First-principles data

LaFeO3 (100) on rhombohedral BaTiO3 (11-20)
functional: r2SCAN+rVV10
work of interfacial separation: 2.74 J m⁻²
shortest interatomic distance across the interface: 2.00 Å
interface dipole Δ: 0.259 eV

YZn (110) on cubic GeTe (110)
functional: r2SCAN+rVV10
remark: this method failed a lab check: work of separation
work of interfacial separation: 1.89 J m⁻²

Mg2GeO4 (111) on NiPS3 (001)
functional: r2SCAN+rVV10
work of interfacial separation: 0.797 J m⁻²
shortest interatomic distance across the interface: 1.75 Å
interface dipole Δ: -1.06 eV

NbC (100) on tetragonal YSi2 (001)
functional: r2SCAN+rVV10
work of interfacial separation: 1.51 J m⁻²
shortest interatomic distance across the interface: 1.85 Å
work function of NbC minus that of YSi2: -0.904 eV

Cd (0001) on Zr3GeO8 (101)
functional: r2SCAN+rVV10
remark: this method failed a lab check: work of separation
work of interfacial separation: 0.788 J m⁻²

MgO (100) on BaS (100), lattice match 2
functional: r2SCAN+rVV10
work of interfacial separation: 0.470 J m⁻²
shortest interatomic distance across the interface: 2.68 Å
interface dipole Δ: 0.117 eV

hexagonal CdS (10-10) on Lu2SiO5 (10-1)
functional: r2SCAN+rVV10
work of interfacial separation: 0.704 J m⁻²
shortest interatomic distance across the interface: 2.20 Å
interface dipole Δ: 0.296 eV

SrO (100) on InPO4 (011)
functional: r2SCAN+rVV10
work of interfacial separation: 0.902 J m⁻²
shortest interatomic distance across the interface: 2.14 Å
interface dipole Δ: -2.77 eV

Bi2MoO6 (100) on tetragonal BaTiO3 (110)
functional: r2SCAN+rVV10
work of interfacial separation: 1.90 J m⁻²
shortest interatomic distance across the interface: 1.82 Å
interface dipole Δ: 0.589 eV

SrAs (10-10) on LaCuOS (001)
functional: r2SCAN+rVV10
work of interfacial separation: 1.85 J m⁻²
shortest interatomic distance across the interface: 2.33 Å
interface dipole Δ: -1.78 eV

In (110) on SiGe (110), lattice match 2
functional: r2SCAN+rVV10
remark: this method failed a lab check: work of separation
work of interfacial separation: 1.47 J m⁻²

Fm-3m NaF(100) on R-3m Ba3As2O8(01-12)
functional: r2SCAN+rVV10
work of interfacial separation: 0.481 J m⁻²
shortest interatomic distance across the interface: 2.20 Å
interface dipole Δ: -0.448 eV

WC (10-10) on Nb (100)
functional: r2SCAN+rVV10
work of interfacial separation: 5.03 J m⁻²
shortest interatomic distance across the interface: 2.07 Å
work function of WC minus that of Nb: 1.72 eV

Cmcm BaPd(010) on C2/m Ni3Sn4(100)
functional: r2SCAN+rVV10
work of interfacial separation: 1.92 J m⁻²
shortest interatomic distance across the interface: 2.61 Å
work function of BaPd minus that of Ni3Sn4: -2.24 eV

LiCl (100) on ZnP2 (001), lattice match 2
functional: r2SCAN+rVV10
work of interfacial separation: 0.255 J m⁻²
shortest interatomic distance across the interface: 2.59 Å
interface dipole Δ: -0.685 eV

TiN (100) on LiZnP (110)
functional: r2SCAN+rVV10
remark: this method failed a lab check: work of separation
work of interfacial separation: 0.791 J m⁻²

MgB2 (0001) on ZrMo2 (111)
functional: r2SCAN+rVV10
work of interfacial separation: 7.51 J m⁻²
shortest interatomic distance across the interface: 2.39 Å
work function of MgB2 minus that of ZrMo2: 2.52 eV

Mg (0001) on MgB2 (10-11), lattice match 2
functional: r2SCAN+rVV10
work of interfacial separation: 1.60 J m⁻²
shortest interatomic distance across the interface: 2.31 Å
work function of Mg minus that of MgB2: 0.300 eV

Pbcn Mo2C(010) on Pmc21 AlGaN2(010) [wurtzite (10-10)]
functional: r2SCAN+rVV10
remark: this method failed a lab check: work of separation
work of interfacial separation: 3.20 J m⁻²

MgO (100) on CdTe (100)
functional: r2SCAN+rVV10
work of interfacial separation: 0.424 J m⁻²
shortest interatomic distance across the interface: 2.40 Å
interface dipole Δ: -1.16 eV

BaZrO3 (110) on Ge (110), lattice match 2
functional: r2SCAN+rVV10
work of interfacial separation: 1.30 J m⁻²
shortest interatomic distance across the interface: 1.89 Å
interface dipole Δ: -1.03 eV

WC (10-10) on Cu (100)
functional: r2SCAN+rVV10
work of interfacial separation: 3.59 J m⁻²
shortest interatomic distance across the interface: 1.91 Å
work function of WC minus that of Cu: 0.938 eV

RuO2 (110) on Ti3Al (10-10)
functional: r2SCAN+rVV10
work of interfacial separation: 6.58 J m⁻²
shortest interatomic distance across the interface: 1.78 Å
work function of RuO2 minus that of Ti3Al: 1.95 eV

4H SiC(0001)A on Pmc21 AlGaN2(010) [wurtzite (10-10)], fit 4
functional: r2SCAN+rVV10
work of interfacial separation: 3.92 J m⁻²
shortest interatomic distance across the interface: 1.79 Å
interface dipole Δ: -0.304 eV

BiOCl (001) on BiOI (001)
functional: r2SCAN+rVV10
work of interfacial separation: 0.335 J m⁻²
shortest interatomic distance across the interface: 3.84 Å
interface dipole Δ: 0.335 eV

Fm-3m BaF2(110) on Imma Zn2SnO4(100) [spinel (110)]
functional: r2SCAN+rVV10
work of interfacial separation: 1.34 J m⁻²
shortest interatomic distance across the interface: 2.09 Å
interface dipole Δ: -2.56 eV

cubic ZrO2 (111) on cubic HfO2 (111)
functional: r2SCAN+rVV10
work of interfacial separation: 2.53 J m⁻²
shortest interatomic distance across the interface: 2.19 Å
interface dipole Δ: -0.0787 eV

BeO (11-20) on RbLaSe2 (10-14)
functional: r2SCAN+rVV10
work of interfacial separation: 0.435 J m⁻²
shortest interatomic distance across the interface: 2.47 Å
interface dipole Δ: 0.287 eV

CdF2 (111) on Cs2SnCl6 (111)
functional: r2SCAN+rVV10
work of interfacial separation: 0.356 J m⁻²
shortest interatomic distance across the interface: 3.17 Å
interface dipole Δ: 0.974 eV

cubic CdS (110) on SiSe2 (010)
functional: r2SCAN+rVV10
work of interfacial separation: 0.174 J m⁻²
shortest interatomic distance across the interface: 3.29 Å
interface dipole Δ: 0.390 eV

MgF2 (100) on tetragonal GeO2 (110), lattice match 4
functional: r2SCAN+rVV10
work of interfacial separation: 1.00 J m⁻²
shortest interatomic distance across the interface: 1.86 Å
interface dipole Δ: -1.08 eV

P63/mmc GaS(0001) on R3m InSe(0001)
functional: r2SCAN+rVV10
work of interfacial separation: 0.207 J m⁻²
shortest interatomic distance across the interface: 3.56 Å
interface dipole Δ: -0.0554 eV